First-principles data

With r²SCAN, we obtain for CaZrIr4Si4 (calcium zirconium iridium silicide) (space group P4/mmm, #123) an interband ε2 (3 eV) of 12 and an interband ε2 (5 eV) of 9.3.
Calculations on Nb10Si6C (space group P-31m) with r²SCAN yield an interband ε2 (0.5 eV) of 73, an interband ε2 (0.75 eV) of 55, an interband ε2 (1 eV) of 43, an interband ε2 (1.25 eV) of 33, an interband ε2 (1.5 eV) of 27 and an interband ε2 (2 eV) of 25.